According to DFT-PBEsol, PbAu2SiSe4 (space group I222) (remark: doubtful: it relaxed to a cell whose proportions differ from the given one's by over 8%) has a direction-averaged hole mass mh (harmonic mean) of 0.380 m_e.
At the DFT-PBEsol level, CsAuSe2 (space group P4/mbm) (at 2 GPa) shows a volume per atom of 29.1 A^3/atom.
At the DFT-PBEsol level, BaZn2O3 (space group Cmmm) shows a calculated density of 5.654 g/cc, an average nearest-neighbor distance ⟨dNN⟩ of 2.033 angstrom, a lattice parameter a of 4.287 angstrom, a b lattice parameter of 11.57 angstrom, a unit-cell edge length c of 3.743 angstrom and an average of the 4 shortest interatomic distances from the Zn site of 2.026 angstrom.
At the PBEsol+DMFT level, Ba2CoB2O6 (space group R-3m) (+2.4% biaxial strain in the (0001) plane) shows a largest persistent d-electron local moment in the paramagnet of 2.890 μB and a largest instantaneous d-shell moment m_inst of 2.909 μB.